- CeCBr (C2/m): r²SCAN+rVV10 average Bader volume of Ce 19.8 Å^3, average Bader volume of C 13.8 Å^3, average Bader volume of Br 37.0 Å^3
- Ag2Ga (Cmcm): r2SCAN meta-GGA DOS at the Fermi level 0.27 per eV per atom
- Cu2Al6O5(BO3)4 (Cm): r²SCAN+U average Bader volume of Cu 10.1 Å^3, average Bader volume of Al 3.3 Å^3, average Bader volume of B 1.7 Å^3, average Bader volume of O 14.8 Å^3
- La12Y3In (P4/mmm): r2SCAN meta-GGA first-neighbor distance r(La–In) 3.62 Å, distance between nearest lanthanum atoms 3.62 Å, first-neighbor distance r(La–Y) 3.72 Å
- Cs2KCu2Cl6 (C2/m): r²SCAN+U+rVV10 N_3d(EF) of Cu in states/(eV·Cu atom) 1.75, N_3p(EF) of Cl in states/(eV·Cl atom) 0.39
- NiMn2N2 (C2/m): r2SCAN meta-GGA first-neighbor distance r(Ni–N) 1.84 Å, first-neighbor distance r(Mn–N) 1.92 Å
- CoAs2O6 (P-31m): r²SCAN+U average net Bader charge per Co atom 1.51 e, average net Bader charge per As atom 2.89 e, average net Bader charge per O atom -1.22 e
- Ba5Au2O8 (I4/mmm): r²SCAN with spin–orbit coupling SOC-induced valence-band spin splitting 0.00 meV, VB spin-splitting coefficient α 0.00 eV Å, spin splitting of the conduction band 0.00 meV, spin-splitting parameter α of the conduction band 0.00 eV Å
- Y6Zn5Sn (Immm): r2SCAN meta-GGA formation energy per atom -0.46 eV per atom
- Cu3Co3Te8 (R-3m): r2SCAN meta-GGA N_3d(EF) of Cu in states/(eV·Cu atom) 0.19, N_3d(EF) of Co in states/(eV·Co atom) 0.37, N_5s(EF) of Te in states/(eV·Te atom) 0.014, N_5p(EF) of Te in states/(eV·Te atom) 0.43
- K2TlGaBr4 (P2/m): r²SCAN+rVV10 shifted to the HSE06 gap direct absorption onset at α = 1 μm⁻¹ 4.02 eV, theoretical offset of the absorption onset above the band gap 0.12 eV, direct absorption onset at α = 10 μm⁻¹ 4.59 eV, direct-transition absorption coefficient α(589 nm) 0.00 per μm, photovoltaic efficiency limit of a 0.5 μm film from direct optical transitions 0.0 %
- LiCaBi (Pnma): r²SCAN+rVV10 shifted to the HSE06 gap index of refraction along a at a wavelength of 589 nm 4.02, refractive index for 589 nm light polarised parallel to the b-axis 4.16, refractive index along the c axis at 589 nm 4.23
- KMnPuCl6 (P-31c): r²SCAN+U net magnetization 0.00 μ_B/atom
- LaAuSi (P-6m2): r2SCAN meta-GGA theoretical energy gap 0.00 eV
- C14H13N3O (P21): HSE06 hybrid DFT theoretical energy gap 3.61 eV
- TaRu2P (Cmcm): r2SCAN meta-GGA electronic density of states N(EF) with SO coupling 0.37 per eV per atom, E_coh with spin-orbit coupling 6.39 eV per atom
- C6H12ClNO2 (P21): r²SCAN+rVV10 ΔE(VB1–VB2) 0.00 eV
- C4H14N2O10Te2V2 (P-1): r²SCAN+U+rVV10 shifted to the HSE06 gap direct absorption onset at α = 1 μm⁻¹ 4.24 eV, theoretical offset of the absorption onset above the band gap 0.06 eV, direct absorption onset at α = 10 μm⁻¹ 4.29 eV, direct-transition absorption coefficient α(589 nm) 0.00 per μm, photovoltaic efficiency limit of a 0.5 μm film from direct optical transitions 0.0 %
- NbFe2B (Cmcm): r2SCAN meta-GGA fractional change in magnetic moment per fractional change in volume 1.77, bulk modulus 212 GPa
- AuNpI6 (C2/m): r²SCAN+rVV10 average net Bader charge per Au atom 0.18 e, average net Bader charge per Np atom 1.87 e, average net Bader charge per I atom -0.34 e
- YZr2Zn3 (P4/mmm): r2SCAN meta-GGA number of electrons in occupied 4d states per Y atom 2.6, occupied Y 4d band center relative to the Fermi level -1.75 eV, number of electrons in occupied 4d states per Zr atom 3.5, occupied Zr 4d band center relative to the Fermi level -1.62 eV, number of electrons in occupied 3d states per Zn atom 9.9, occupied Zn 3d band center relative to the Fermi level -7.21 eV
- Ti5Ge3O (P63/mcm): r2SCAN meta-GGA stiffness matrix element C11 322 GPa, stiffness matrix element C12 109 GPa, stiffness matrix element C13 77.1 GPa, stiffness matrix element C33 297 GPa, stiffness matrix element C44 101 GPa
- C11H10ClCuN3O2 (P-1): r²SCAN+rVV10 number of electrons in occupied 3d states per Cu atom 9.3, Cu 3d-band center vs. VBM (occupied states) -2.35 eV, number of electrons in occupied 2p states per C atom 2.6, C 2p-band center vs. VBM (occupied states) -5.36 eV, number of electrons in occupied 2p states per O atom 4.7, O 2p-band center vs. VBM (occupied states) -4.17 eV
- Tl2PaTe3 (C2/m): HSE06 hybrid DFT theoretical energy gap 1.75 eV
- NaPbMnO4 (Imma): HSE06 hybrid DFT theoretical min. direct gap 1.97 eV, theoretical band gap including spin-orbit coupling 1.85 eV
- Ta2VW3 (P4/mmm): r2SCAN meta-GGA ρλ product along the least favorable axis 8.92 ×10⁻¹⁶ Ω m²
- Nb2NiSe4S2 (C2/m): r²SCAN+rVV10 ε2^inter(0.5 eV) 4.6, ε2^inter(0.75 eV) 4.9, ε2^inter(1 eV) 6.6, ε2^inter(1.25 eV) 4.4, ε2^inter(1.5 eV) 4.9, ε2^inter(2 eV) 10
- Cs2LiRuCl6 (P-3m1): r²SCAN+rVV10 maximum spin moment within an atomic sphere 0.73 μB
- TlHfS2Cl (P21/m): r²SCAN+rVV10 shifted to the HSE06 gap theoretical offset of the absorption onset above the band gap 0.45 eV, direct absorption onset at α = 10 μm⁻¹ 3.09 eV, direct-transition absorption coefficient α(589 nm) 0.00 per μm, photovoltaic efficiency limit of a 0.5 μm film from direct optical transitions 12.2 %
- Co2Ni (Pnma): r2SCAN meta-GGA stiffness matrix element C11 399 GPa, stiffness matrix element C12 183 GPa, stiffness matrix element C13 76.4 GPa, stiffness matrix element C22 280 GPa, stiffness matrix element C23 182 GPa, stiffness matrix element C33 401 GPa
- AuTa2S6 (C2/m): r²SCAN+rVV10 (remark: metallic, and in good metals electrons carry most of the heat) ratio of bulk to shear moduli (K/G) 1.77, longitudinal sound velocity vL 3.47 km/s, shear wave velocity 1.97 km/s, mean acoustic wave velocity 2.19 km/s, Debye temperature 240 K, amorphous limit of the lattice thermal conductivity 0.56 W m⁻¹ K⁻¹
- Rb6Si2O7 (P21/c): r2SCAN meta-GGA ΔE(VB1–VB2) 0.00 eV